Calculated properties

beta-Na2S2 [P63/mmc] by DFT-r2SCAN → bandgap pressure coefficient αP 25.3 meV/GPa, calculated dE_g/d ln V -0.71 eV, calculated derivative of the smallest direct gap with respect to ln V -0.71 eV, bulk modulus (K) 27.8 GPa